## Rh<sub>4</sub>Mo(1 1 0) in I4/m, 8.5 Å film
DFT-PBEsol results
γ<sub>surf</sub>: 2.9 J/m2

## HfSeTe in Cm, neutral Hf vacancy (next to 4 Se and 2 Te), 27-atom cell, from the pure elements
HSE06+D3(BJ) results
remark: doubtful: it includes the strain energy of another functional's geometry
E<sub>f</sub>: 7.1 eV

## AlGaMgO<sub>4</sub> in Cm
DFT-HSE06 results
lattice parameter along the a axis: 10.02 Å
unit-cell parameter b: 5.800 Å
lattice constant c: 5.798 Å

## MoNbTaP<sub>3</sub> in Amm2, Nb-site Hf, 1 in 5
DFT-r2SCAN results
lattice parameter along the a axis: 3.279 Å
unit-cell parameter b: 3.298 Å
lattice constant c: 17.21 Å
average distance from the dopant site to its 6 nearest neighbors: 2.563 Å
change in cell volume per atom: 0.764 %